Calculated properties

[rev-vdW-DF2//r2SCAN+rVV10] SiI₄ on partially silylated alpha-cristobalite SiO₂(101) with 2.4 OSiMe3 and 2.4 OH per nm², coverage 0.61 per nm², intact (remark: not checked against measurements; distant slab atoms move, so it may depend on the cell's size; one of several forms of this termination): adsorption energy, negative when adsorption is favourable = -0.45 eV